Calculated properties

* monoclinic ZrIn<sub>2</sub>F<sub>6</sub> (010) (#12), 15.5 Å slab: DFT (LDA) VBM depth below vacuum 6.98 eV
* Sr2MgZn (P4/mmm): MACE-MPA-0 (machine-learned potential) Voigt–Reuss–Hill shear modulus 16.93 GPa, Hill-averaged Young's modulus 41.34 GPa, C<sub>11</sub> 41.98 GPa, C<sub>12</sub> 13.03 GPa, C<sub>13</sub> 18.08 GPa, C<sub>33</sub> 40.00 GPa
* cubic CuFeHf<sub>2</sub> (110) (#225), 4.5 Å slab: DFT-PBEsol net spin moment 0.00 Bohr magnetons per atom
* KHgSe (C2/m): rSCAN (remark: doubtful: it includes the strain energy of another functional's geometry) formation energy -0.79 eV per atom
* cubic Zn<sub>2</sub>AgZr (110) (#225), 6.8 Å slab: DFT-r2SCAN mean nearest-neighbour distance 2.732 angstrom, separation of the film's two opposite outermost atomic planes 4.896 angstrom, closest atom–atom distance 2.688 angstrom
* Zr4Se3S (I4mm): DFT-HSE06 DOS within ~0.4 eV of E<sub>F</sub> 0.401 states/eV per atom
* Ru3Ir (Pmmn): r²SCAN-L DOS within ~0.2 eV of E<sub>F</sub> 0.872 states/eV per atom
* kesterite copper zinc tin selenide (#82): DFT-HSE06 calculated largest energy gap near the Fermi level 0.785 eV, calculated energy gap between occupied and unoccupied states 0.785 eV; vs experiment: band gap = 1.0 eV (tetragonal)
* CuFe4NiO8 (C2/m): DFT-r2SCAN (remark: doubtful) maximum site-projected spin moment 4.096 μB
* triclinic Mo<sub>4</sub>Ta<sub>2</sub>C<sub>5</sub> (#1): DFT-r2SCAN ρ<sub>calc</sub> 10.51 g/cm^3, mean nearest-neighbour distance 2.085 angstrom, a-axis lattice constant 5.343 angstrom, length of lattice vector b 5.387 angstrom, unit-cell parameter c 5.395 angstrom, mean nearest-neighbour (NN) distance of molybdenum for a coordination number of 5 2.176 angstrom
* C14 ReBe<sub>2</sub> (10-10), 3.8 Å slab: PBEsol+SOC work function 4.77 eV
* M-type lutetium orthotantalate (#15), Fe substitutional on Ta (Fe<sub>Ta</sub>), sublattice concentration 1/4: r²SCAN+rVV10 total spin moment m<sub>s</sub> of the cell 3 μB, maximum site-projected spin moment 2.401 μB
* SrAl2As2 (P63/mmc), (11-20) surface, 6.0 Å film: DFT (LDA) (remark: doubtful: it includes the strain energy of another functional's geometry) surface formation energy 0.92 J m-2
* MnO2 (Fd-3m), (001) surface, 4.0 Å film: DFT-PBEsol (remark: not the ground state) maximum site-projected spin moment 2.447 μB
* orthorhombic Mo<sub>2</sub>WNb (100) (#71), 9.5 Å slab: PET-OMat-S (machine-learned potential) surface formation energy 3.27 J m-2
* trigonal Al<sub>3</sub>Cu<sub>2</sub>PtZr<sub>3</sub> (#157), neutral Zr monovacancy (V<sub>Zr</sub>), 27-atom host supercell, chemical potentials taken from the elemental phases: r²SCAN+SOC defect formation energy 3.94 eV